Calculated properties

Task: estimate the transition-state theory on HSE06-D3(BJ)//r²SCAN+rVV10 with a CCSD(T) cluster correction result for the reaction O-H* + ZnMe2 → O-ZnMe* + CH4 (first ligand exchange) on OH-terminated α-cristobalite SiO$_2$(101) with 4.9 OH nm⁻² as single silanols (calculated in a cell of 1.63 square nanometers) (remark: r2SCAN+rVV10 missed its lab check on barriers).
Answer: log10 of the rate constant (s⁻¹) for reaction from the adsorbed state at 300 °C 7.4 and log10 of the rate constant (s⁻¹) for reaction from the adsorbed state at 400 °C 8.1